## amorphous HfO$_2$ bearing 6.7 OH groups per square nanometer, surface O atom (bonded to 2 Hf, and to C of the adsorbate; accepting an H bond from O; 1.8 Å below the adsorbate-free surface's top heavy atom) beside intact adsorbed hexafluoroacetylacetone (enol), surface coverage 0.84 nm⁻²
HSE06 ΔSCF on r2SCAN+rVV10 geometries results
remark: its lab check passed, but had no case like this; one small patch, and a learned potential made the glass; at best metastable, as a reacted form is lower; a bond of the surface opens
O 1s binding energy (referenced to the vacuum level of the adsorbate-free surface, calibrated to one measured line): 536.45 eV
binding energy offset of the oxygen 1s photoemission peak from the substrate's own peak: 2.10 eV

## polar orthorhombic (Pca21) ZrO2 with S on 6.25% of the anion sites, zero stress, Zr$_{32}$O$_{60}$S$_4$ supercell, single domain, axis 1 ∥ long axis, axis 3 ∥ P (fluorite reference)
r2SCAN+rVV10 results
remark: not checked against measurements
elastic constant C$_{11}$: 346 GPa
elastic constant C$_{22}$: 321 GPa
elastic constant C$_{33}$: 315 GPa
elastic constant C$_{23}$: 122 GPa
elastic constant C$_{13}$: 104 GPa
elastic constant C$_{12}$: 165 GPa

## gaseous MoOBr2, name: dibromooxomolybdenum
ωB97M-V//ωB97X-D3(BJ) results
remark: the singlet is spin-contaminated, so the true gap is probably about twice this
singlet–triplet splitting ΔE$_{ST}$ (singlet minus triplet, no ZPE): 0.28 eV

## free-standing ZrO$_2$ slab (parent phase: polar orthorhombic Pca21, orientation: (101), cation layers: 4), polar along c, F⁻ addition (positive face) paired with O-to-F exchange (negative face), 1 of each per cell, in-plane area 37 Å²
one-shot HSE06 on r2SCAN+rVV10 orbitals and geometries results
remark: not checked against measurements; the k-mesh can miss a band edge
ionization potential (IP) on the positive-polarization side: 7.57 eV
VBM depth below the vacuum level of the negative polar face: 8.26 eV
χ (P⁺ surface): 2.31 eV
electron affinity (EA) on the face with negative polarisation charge: 3.00 eV
calculated bandgap energy (counting any surface states): 5.26 eV

## an isolated pair of neutral Rb and In atoms, lowest electronic state found, the interaction energy over the bare nuclei's repulsion
scalar-relativistic r2SCAN results
remark: not checked against measurements
screening function of the repulsive pair potential at 0.3 Å: 0.123
screening function of the repulsive pair potential at 0.35 Å: 0.0983
screening function of the repulsive pair potential at 0.4 Å: 0.0791
screening function of the repulsive pair potential at 0.45 Å: 0.0627
screening function of the repulsive pair potential at 0.5 Å: 0.0507
screening function of the repulsive pair potential at 0.6 Å: 0.0348

## conversion of aqueous [Co(H$_2$O)$_6$]²⁺ to [Co(CH$_3$S)(H$_2$O)$_5$]⁺ by uptake of CH$_3$S⁻ and loss of H$_2$O, ligand, in any protonation state: methanethiolate
PBE0-D3(BJ)/SMD//B3LYP-D4 with 12 explicit outer waters results
remark: the same calculation in ωB97M-V/SMD missed its lab check; the method's mean absolute error on like measurements is 2.2 log units; a structure keeps a stray imaginary mode
log K for binding at 25 °C: 6.9

## reaction AlHCl(g) + e⁻ → AlH⁺(g) + Cl⁻(g) + e⁻
r2SCAN-D4//ωB97X-D3(BJ) results
remark: not checked against measurements
reaction threshold energy from thermochemistry at 0 K: 8.43 eV

## bare Ir(111) slab, surface Ir atom (bonded to 9 Ir, and to C and Ru of the adsorbate; 0.2 Å above the adsorbate-free surface's top heavy atom; one of 2 alike) beside intact adsorbed RuCp2, surface coverage 0.98 nm⁻²
r2SCAN on r2SCAN+rVV10 geometries results
remark: partly dissociated, with a bond stretched by over 18%; at best metastable, as a reacted form is lower
initial-state Bader charge of Ir (no core hole): -0.03 e
final-state partial charge on Ir from Bader analysis, including the charge of the core hole: -0.18 e
full span of initial-state Ir 4f7/2 XPS shifts within the set of like atoms (highest − lowest): 0.08 eV

## Ta [#229], substitutional Co (CoTa)
PBEsol results
remark: it's magnetic in only some functionals
on-site magnetic moment of the Co point defect, component along the net moment of the supercell: 0.00 μ_B

## single gas-phase pair of neutral Si and K atoms, lowest-lying state found, classical elastic scattering, repulsive part of the interaction, vs. relative kinetic energy
scalar-relativistic Hartree-Fock results
remark: not checked against measurements
σ$_{MT}$(E = 100 eV): 3.48 Å²
σ$_{MT}$(E = 300 eV): 1.85 Å²
σ$_{MT}$(E = 1000 eV): 0.785 Å²
σ$_{MT}$(E = 3000 eV): 0.335 Å²

## single gas-phase pair of neutral C and Cl atoms, lowest electronic state found, positive when Cl carries the partial positive charge
scalar-relativistic r2SCAN results
dipole moment at R = 0.35 Å: -4.10 D
dipole moment at R = 0.4 Å: -3.99 D
dipole moment at R = 0.45 Å: -3.88 D
dipole moment at R = 0.5 Å: -3.79 D
dipole moment at R = 0.6 Å: -0.44 D
dipole moment at R = 0.7 Å: -1.44 D

## step in which adsorbed N$_2$H$_4$ and adsorbed O react to give adsorbed NH$_2$NH and adsorbed OH on Ru(10$\bar{1}$5)
rev-vdW-DF2 results
remark: the barrier may be too low, as DFT didn't follow the whole path
stretched N-H bond length in the TS geometry (bond breaking): 1.41 Å
H-O bond length in the transition state (forming bond): 1.15 Å
abs(ν$_{imag}$) at the TS, rigid slab: 676 cm^-1
net Bader charge of the adsorbate at the transition state: -0.76 e
ZPE(TS) − ZPE(reactant state): -0.14 eV

## otherwise H-covered 4H-SiC(000-1) with bilayer steps, reaction C2H4(g) → C2H4* (addition to dangling bonds; one C atom bonds to each site) at an atom of a step's edge and a top atom bonded to it (bare Si and bare C), 2.62 nm² cell
r2SCAN+rVV10 results
Bader charge of the reacting Si atom at the transition state: 2.75 e

## the reaction CH3CH2OH* + O* → CH3CH2O* + OH* on Mo(110)
harmonic transition-state theory on r2SCAN+rVV10//rev-vdW-DF2 results
remark: the same calculation in rev-vdW-DF2 missed its lab check on barriers
log10 k$_{fwd}$ (s⁻¹ per site, unit coverages) at 200 °C: 12.2
log10 k$_{fwd}$ (s⁻¹ per site, unit coverages) at 300 °C: 12.3
log10 k$_{fwd}$ (s⁻¹ per site, unit coverages) at 400 °C: 12.3
log10 of the reverse rate constant in s⁻¹ at 300 °C, per site at unit coverages: 7.7

## alpha-Ga$_2$O$_3$, Na on the Ga site (NaGa)
r2SCAN with HSE06 band edges + a polaron self-interaction correction results
zero-phonon line (ZPL) for electron capture at q = -1: 2.90 eV
lattice reorganization energy λ (e⁻ capture, initial q = -1): 1.22 eV
average phonon energy for electron capture in charge state -1: 64 meV
lower-bound Huang-Rhys factor for capture of an electron by the defect with charge -1: 19.2
classical activation energy for non-radiative electron capture by a centre of charge -1: 0.57 eV
300 K emission peak width (FWHM) for capture of a CBM electron by the -1 charge state: 0.71 eV

## near-interface Si dangling bond with two O and one Si back-bonds at SiO$_2$ on Si(110), 1.4 Å into the amorphous SiO2 from interface 1, total charge 0, reaction: Si• + H2 → Si-H + H
r2SCAN+rVV10 results
remark: one path at one site in one model; the released atom ends up bonded, not free; the same calculation in HSE06 missed its lab check
initial-state energy, E$_{IS}$, with the lone neutral dangling bond and H$_2$ in the gas phase as the energy zero: -0.01 eV
TS energy referenced to the separated reactants, neutral dangling bond and gas-phase H$_2$: 0.82 eV
final-state energy relative to the isolated neutral dangling bond and gas-phase H$_2$: 0.06 eV
reaction energy at infinite separation of reactants and products: 0.81 eV